Computed values

Compound	Functional	Remark	Energy barrier measured from the isolated adsorbed reactants [eV]
CH3OH + F → CH3O + HF reaction with all species adsorbed on Mo(111)	RPBE//rev-vdW-DF2	a lower minimum lies just before the saddle	0.69
cyclo[C(C(CH)(CH3))CHCHC(CH3)(O)CHCH](ads) + O(ads) → cyclo[C(C(CH)(CH3))CCHC(CH3)(O)CHCH](ads) + OH(ads) on Ru(10-11)	rev-vdW-DF2	this method missed its lab check	1.51